Simulation summary

According to r2SCAN+rVV10, Fr2TlScCl6 (space group #225) has an average volume per atom of 33.1 A^3/atom.

At the DFT (r2SCAN) level, NaPuMoO4(SeO4) (space group #82) shows an average volume per atom of 13.1 A^3/atom.